DFT results

Ga$_{12}$NiLu$_4$ [Im$\bar{3}$m], zirconium dopant on a lutetium site, 1 in 8
functional: r²SCAN
remark: doubtful
energy of substitution: 0.43 eV

HgB$_4$O$_7$ (mercury tetraborate) [Pmn2$_1$], neutral missing mercury atom, 48-atom cell
functional: r²SCAN+rVV10
calculated maximum gap around the Fermi energy: 4.526 eV
calculated occupied-unoccupied gap: 0.347 eV

ordered Ga$_{0.5}$Al$_{0.5}$Te$_{0.25}$Se$_{0.75}$ [P3m1], neutral missing selenium atom (site 2 of 6), 48-atom cell
functional: r²SCAN+D3(BJ)
avg. 1NN radial relaxation around the defect (+ outward, − inward): -0.394 Å
largest displacement of a host atom: 0.394 Å

A15 niobium-germanium [Pm$\bar{3}$n], vanadium dopant on a niobium site, 1 in 24
functional: PET-OMat-S (machine-learned potential)
energy of substitution: 0.17 eV